* Zr2Sn in I4/mcm, (101) surface, 6.6 Å film: HISS electronic density of states near the Fermi level (within about 0.2 eV) 0.726 states/eV per atom
* tetragonal YZr<sub>4</sub>Ru<sub>5</sub> in No. 123, (110)-oriented surface, d<sub>slab</sub> = 6.9 Å: HSE06 electronic density of states near the Fermi level (within about 0.2 eV) 0.686 states/eV per atom
* tetragonal MnPdNiGa in No. 119, (100)-oriented surface, d<sub>slab</sub> = 5.7 Å: MGGAC electronic density of states near the Fermi level (within about 0.2 eV) 0.545 states/eV per atom, spin polarisation near the Fermi level -19.34 %, max. atomic spin moment m<sub>s</sub> 4.344 μB
* orthorhombic BaCoSi<sub>2</sub> in No. 59, (100)-oriented surface, d<sub>slab</sub> = 3.9 Å: r²SCAN electronic density of states near the Fermi level (within about 0.2 eV) 0.767 states/eV per atom
* tetragonal EuFe<sub>2</sub>Si<sub>2</sub> in No. 139: HSE06 electronic density of states near the Fermi level (within about 0.2 eV) 0.501 states/eV per atom, spin polarisation near the Fermi level -1.34 %, max. atomic spin moment m<sub>s</sub> 6.856 μB
* Pt in Fm-3m, (110) surface, 9.7 Å film: TM electronic density of states near the Fermi level (within about 0.2 eV) 1.806 states/eV per atom
* rhombohedral InBi<sub>2</sub>Te<sub>4</sub> in No. 166: r2SCAN+D3(BJ) electronic density of states near the Fermi level (within about 0.2 eV) 0.463 states/eV per atom
* Y2Zr2N3 in C2/m, (001) surface, 11.1 Å film: LDA electronic density of states near the Fermi level (within about 0.2 eV) 0.704 states/eV per atom
* AuBi, (10-10) film, t ≈ 12 Å, outermost Bi atoms replaced with Sb: r²SCAN (remark: doubtful) electronic density of states near the Fermi level (within about 0.2 eV) 0.378 states/eV per atom
* Zr3Sn in Pm-3m, (111) surface, 7.6 Å film: r²SCAN electronic density of states near the Fermi level (within about 0.2 eV) 1.314 states/eV per atom
* PtPd5 in P-6m2, (11-20) surface, 4.1 Å film: r2SCAN+SOC electronic density of states near the Fermi level (within about 0.2 eV) 2.300 states/eV per atom
* Y3Pt2PdIn2Sn in Amm2, (010) surface, 6.6 Å film: PBEsol (remark: doubtful) electronic density of states near the Fermi level (within about 0.2 eV) 0.940 states/eV per atom
* tetragonal FeCo<sub>4</sub> in No. 87, (110)-oriented surface, d<sub>slab</sub> = 13.2 Å: WC electronic density of states near the Fermi level (within about 0.2 eV) 1.207 states/eV per atom, spin polarisation near the Fermi level -75.95 %, max. atomic spin moment m<sub>s</sub> 2.696 μB
* cubic ScPtPdIn in No. 216: r²SCAN electronic density of states near the Fermi level (within about 0.2 eV) 0.446 states/eV per atom, mean Fermi velocity ⟨v<sub>F</sub>⟩ 7.075 10⁵ m/s
* tetragonal ScFeC<sub>2</sub> in No. 129: LDA electronic density of states near the Fermi level (within about 0.2 eV) 0.517 states/eV per atom, spin polarisation near the Fermi level -47.80 %, max. atomic spin moment m<sub>s</sub> 1.140 μB
* Cu3Ge in P63/mmc: LDA (VWN) electronic density of states near the Fermi level (within about 0.2 eV) 0.278 states/eV per atom